Calculated properties

When Zn2Cd2OTe3 (C2) is calculated with hybrid DFT (HSE06), the mean distance from the O site to its 4 nearest neighbours is 2.133 Å.
When In3Hg2CdSb3O3 (Cm) is calculated with DFT (r2SCAN), the mean distance from the O site to its 4 nearest neighbours is 2.596 Å.